Compound  Space group  Case  Theory  Result
Ga4V2Sc  I4/mmm  (101) face, slab thickness = 8.0 Å  PBEsol  work function 4.64 eV
Fe2YBSi  I4mm  (100) face, slab thickness = 3.7 Å  HISS  calculated energy band gap 0.00 eV
SrCaSe3S  Aem2  -  SevenNet-l3i5 (machine-learned potential)  enthalpy of formation -1.32 eV atom⁻¹
SnGe2Se2Te  Cmc2_1  (110) face, slab thickness = 5.7 Å  HSE06  calculated energy band gap 1.35 eV
Sn6Ge5Si  P3m1  neutral Ge-site vacancy (VGe) (site 1 of 5), supercell size: 36 atoms  r²SCAN  density of states within about 0.4 eV of the Fermi energy 0.207 states/eV per atom
Bi2OS2  C2/m  -  r²SCAN+rVV10  electron effective mass m* 0.28 m₀
In8PAs6Sb  Fmm2  neutral P-on-As antisite (PAs) (site 1 of 2), supercell size: 32 atoms  r²SCAN+D3(BJ)-ATM  calculated gap between the highest occupied and lowest unoccupied levels 0.130 eV
RbCs3Te2  P-4m2  Se dopant on a Te site (SeTe), substitution level 1/8  r²SCAN  unit cell dimension a 6.227 Å; unit-cell parameter c 8.804 Å; mean dopant–neighbour distance over the 8 closest atoms 3.704 Å; ΔV/V (per-atom volumes) -2.124 %